| Crystal | System | Method | Remark | Initial-state O 1s binding-energy shift (relative to its element's mean in the defect-free film) [eV] | Initial-state O 1s binding-energy shift (relative to the same atom without the defect) [eV] |
|---|---|---|---|---|---|
| amorphous InGaZnO4 with a low mass density of 5.24 g cm⁻³ | O atom (bonded to 2 Ga and 1 Zn; 1.96 Å from the defect) at interstitial H (charge -1; as a hydroxyl; nearest metals Ga at 2.5 Å, Ga at 2.7 Å, In at 2.7 Å, Ga at 3.3 Å and Zn at 3.3 Å) | r2SCAN meta-GGA | not checked against measurements; a learned potential made the glass; metals trap two of the electrons, and in HSE06 such forms are almost never as stable as charge +1; includes a lasting rearrangement of the glass; without the cell's charged background, about 0.2 eV higher per unit of positive charge; with the core hole its sign may differ | -0.11 | 0.18 |